Simulation summary

| formula | case | theory | remark | log10(k/s⁻¹) at 25 °C, from an intermediate | log10(k/s⁻¹) at 250 °C, from an intermediate |
|---|---|---|---|---|---|
| amorphous SiO2 with 4.1 F per nm² | etch step (*O)2SiF2 + HF(g) + NH3(g) → (*O)SiF3 + *OH + NH3(g) (HF breaking the Si-O back bond, with NH3 as the proton's relay; once the site has reacted with 1 HF), at the Si that starts bonded to F at 1.56, F at 1.57, O at 1.60 and O at 1.60 Å, whose 1.60 Å bond breaks, 1.45 nm² cell | transition-state theory on HSE06-D3(BJ)//r2SCAN+rVV10 | r2SCAN+rVV10 missed its lab check on barriers; one patch of a glass that a learned potential made; one site of one small amorphous model; the products lie above the transition state; the surface is metastable, as it has a lower form | 10.3 | 11.8 |